Simulation summary

bare monoclinic HfO<sub>2</sub>(-111) substrate, ordered monolayer of the thiol C6H5F9S (R-SH → RS* + H*, R = 1H,1H,2H,2H-perfluorohexyl, H* on a surface anion); r2SCAN+rVV10 on rev-vdW-DF2 geometries (remark: this kind of calculation missed its lab check; at one density or more, protons moved, so the layer isn't quite the equation's product); packing density with the lowest energy per molecule (out of 2.29 and 3.44) 2.29 molecules/nm²